Crystal, Case, Functional, Remark, Closest Co-Ir separation at the solute atom [angstrom], net Bader charge of the Co solute [e], Local magnetic moment of the Co solute from Hirshfeld analysis [μ_B], Voronoi volume VV of solute Co [Å³]
Co at the coincidence interface of Ir(111) with Ti-terminated TiN(111), "most stable site, one solute atom per 1.02 nm², matched at 16:13 surface cells, rotated by 13.9°, TiN strained by 0.8% and 0.8%", r²SCAN, "an idealized interface, with no sites tried inside the TiN", 2.63, 0.57, 1.87, 13.7